* AlC$_2$NSi$_2$ [No. 156], temperature: 300, grain: 20: r²SCAN lattice thermal conductivity in its best direction at 300 K by the Boltzmann equation in r2SCAN 269.00 W/(m K), mean lattice thermal conductivity with one isotope of each element at 300 K by the Boltzmann equation in r2SCAN 252.79 W/(m K), share of the heat-carrying phonons' scattering that is by four-phonon collisions at 300 K by the Boltzmann equation in r2SCAN 1.4 %, free path beyond which half of the heat is carried at 300 K by the Boltzmann equation in r2SCAN 206.8 nm, lattice thermal conductivity along a at 300 K by the Boltzmann equation in r2SCAN 269.00 W/(m K), lattice thermal conductivity along b at 300 K by the Boltzmann equation in r2SCAN 269.00 W/(m K)
* Ba$_2$GaKO$_4$ [No. 62], temperature: 300: r²SCAN lattice thermal conductivity in its best direction at 300 K by the Boltzmann equation in r2SCAN 1.53 W/(m K), mean lattice thermal conductivity with one isotope of each element at 300 K by the Boltzmann equation in r2SCAN 1.45 W/(m K), share of the heat-carrying phonons' scattering that is by four-phonon collisions at 300 K by the Boltzmann equation in r2SCAN 14.0 %, free path beyond which half of the heat is carried at 300 K by the Boltzmann equation in r2SCAN 15.1 nm, lattice thermal conductivity along a at 300 K by the Boltzmann equation in r2SCAN 1.46 W/(m K), lattice thermal conductivity along b at 300 K by the Boltzmann equation in r2SCAN 1.53 W/(m K)
* Ag$_2$CdGeTe$_4$ [No. 82], temperature: 300: r²SCAN lattice thermal conductivity in its best direction at 300 K by the Boltzmann equation in r2SCAN 1.12 W/(m K), mean lattice thermal conductivity with one isotope of each element at 300 K by the Boltzmann equation in r2SCAN 1.12 W/(m K), share of the heat-carrying phonons' scattering that is by four-phonon collisions at 300 K by the Boltzmann equation in r2SCAN 26.5 %, free path beyond which half of the heat is carried at 300 K by the Boltzmann equation in r2SCAN 60.6 nm, lattice thermal conductivity along a at 300 K by the Boltzmann equation in r2SCAN 1.10 W/(m K), lattice thermal conductivity along b at 300 K by the Boltzmann equation in r2SCAN 1.10 W/(m K)
* Ga$_2$P$_4$SnZn [No. 82], temperature: 300: r²SCAN lattice thermal conductivity in its best direction at 300 K by the Boltzmann equation in r2SCAN 48.26 W/(m K), mean lattice thermal conductivity with one isotope of each element at 300 K by the Boltzmann equation in r2SCAN 53.96 W/(m K), share of the heat-carrying phonons' scattering that is by four-phonon collisions at 300 K by the Boltzmann equation in r2SCAN 11.8 %, free path beyond which half of the heat is carried at 300 K by the Boltzmann equation in r2SCAN 489.7 nm, lattice thermal conductivity along a at 300 K by the Boltzmann equation in r2SCAN 48.26 W/(m K), lattice thermal conductivity along b at 300 K by the Boltzmann equation in r2SCAN 48.26 W/(m K)